Compound; Case; Functional; Remark; Ga 1s binding energy shift in the initial-state approximation, relative to the Ga mean in the pristine film [eV]; Ga 1s BE shift (initial state only, same atom, defective minus pristine) [eV]
amorphous InGaZnO4 cooled from the melt at 3 K/ps; "Ga atom (bonded to 5 O; 3.44 Å from the defect) at an O vacancy (charge 0; the missing O was bonded to 1 In and 2 Ga; nearest metals Ga at 1.7 Å, In at 1.9 Å, Ga at 2.4 Å, In at 3.3 Å and Ga at 3.4 Å)"; DFT (r2SCAN); "not checked against measurements; a learned potential made the glass; with the core hole its sign may differ"; 0.15; 0.17
amorphous Ga2O3; "Ga atom (with a share of the trapped electrons; neighbours O at 1.91, 1.95 and 2.01 Å; nearest metal Ga at 2.45 Å; 1.63 Å from the defect) at an O vacancy holding one H (charge -1; as H on metal; the missing O was bonded to 3 Ga; nearest metals Ga at 1.1 Å, Ga at 1.6 Å, Ga at 2.5 Å, Ga at 3.1 Å and Ga at 3.4 Å)"; DFT (r2SCAN); "not checked against measurements; a learned potential made the glass; metals trap two of the electrons, and in HSE06 such forms are almost never as stable as charge +1; without the cell's charged background, about 0.2 eV higher per unit of positive charge; with the core hole its sign may differ"; 0.36; -0.06